Calculated properties

When YGaF6 [Fm-3m] is calculated with HSE06 (remark: doubtful), the hole eff. mass (directional harmonic avg.) is 3.805 m_0.
When HfZrSSe3 [Cm] is calculated with SCAN, the hole eff. mass (directional harmonic avg.) is 0.293 m_0.
When GaF3 [R-3m] is calculated with HSE06 (remark: doubtful), the hole eff. mass (directional harmonic avg.) is 2.395 m_0.
We ran r²SCAN+rVV10 on ordered ZnS0.4Te0.6 [I-4m2] and found that its hole eff. mass (directional harmonic avg.) is 0.293 m_0.
We ran mBJ on SiC3O8 [C2] (remark: doubtful) and found that its hole eff. mass (directional harmonic avg.) is 5.601 m_0.
We ran r2SCAN on LiNbO3-type MgTiO3 and found that its hole eff. mass (directional harmonic avg.) is 1.980 m_0.
We ran HSE06 on VCrCl4I2 [C2/m] (remark: not the ground state) and found that its hole eff. mass (directional harmonic avg.) is 2.946 m_0 and its largest single-site spin moment (m_max) is 2.948 Bohr magnetons.
We ran rVV10 on Cd2SnBr6 [C2/m] (remark: doubtful) and found that its hole eff. mass (directional harmonic avg.) is 1.177 m_0.